First-principles data

The point defect Sb_Te (site 3 of 3) in Hf3ZrS5Te3 (#156) (1/12 substitution) was studied in r2SCAN+D3(BJ), where its cell length a equals 3.743 Å, its lattice parameter c equals 25.10 Å, its avg. dopant–NN distance (3 neighbors) equals 2.959 Å and its volumetric strain based on volume per atom equals -0.230 %. Within HSE, the point defect Al_V in wakefieldite (YVO4) (1/6 substitution) (remark: doubtful: it includes the strain energy of another functional's geometry) is found to have an energy of substitution of 5.71 eV. Within r2SCAN+D3(BJ), Sb2Sc2Se3Te3 (#8) is found to have a V/N of 27.9 Å³ per atom. The (110) surface of Sc3Ru2Cu (P4/mmm) (9.1 Å film) was studied in GGA-PBEsol, where its vacuum work function equals 4.04 eV. Within PET-OMat-S (machine-learned potential), SrLa4Se5 (I4/mmm) is found to have an elastic tensor component C44 of 12.71 GPa, a Poisson's ratio (Hill) of 0.312, an isotropic aggregate V_P of 4.010 km/s, a shear sound speed (polycrystalline) of 2.097 km/s and a Debye temperature (elastic) of 227.7 K. the (100) SrAu2SiSe4 surface (#23) (13.1 Å thick) was studied in r²SCAN, where its surface energy σ equals 0.42 J/m2. Within HSE, the (0001) surface of Au3SnBi3 (R-3) (11.3 Å film) is found to have a vacuum work function of 4.38 eV. the (010) In3Se2S2 surface (#12) (7.7 Å thick) was studied in r²SCAN, where its E_vac − E_VBM equals 6.03 eV.